Computed values

Compound, Space group, Theory, Atomic volume [Å3/atom]
ordered MoS1.5Se0.5, P1, r²SCAN+D3(BJ), 18.5
Sr6Rh2Ag, P-31m, SevenNet-0 (machine-learned potential), 40.1
NaBa2Sr2Ta3O12, Fmmm, r²SCAN+rVV10, 13.7
BaAg2SiS2Te2, C2, DFT-PBEsol, 26.0